Simulation summary

crystal	system	method	remark	result
α-cristobalite SiO2(101) with 4.9 single silanols per nm²	etch step (*O)3SiF + HF(g) + MeOH(g) → (*O)2SiF2 + *OH + CH3OH(g) (HF breaking the Si-O back bond, with MeOH as the proton's relay), 1.63 nm² cell	rev-vdW-DF2//r2SCAN+rVV10	not checked against measurements; a better way to the gas may need less	desorption energy of the gas-phase product 0.58 eV
amorphous Al<sub>2</sub>O<sub>3</sub> film surface with an areal OH density of 7.2/nm²	reaction O-H* + Ru(dmbd)(CO)3 → O-Ru(CO)3(dmbd·H)* (Ru(dmbd)(CO)3 = tricarbonyl(2,3-dimethylbutadiene)ruthenium), slab cell with a surface area of 1.11 nm²	HSE06-D3(BJ)//r2SCAN+rVV10	not checked against measurements; one patch of a glass that a learned potential made; the slab has a lower form	ΔE<sub>rxn</sub> (separated reactants → adsorbed products) -0.21 eV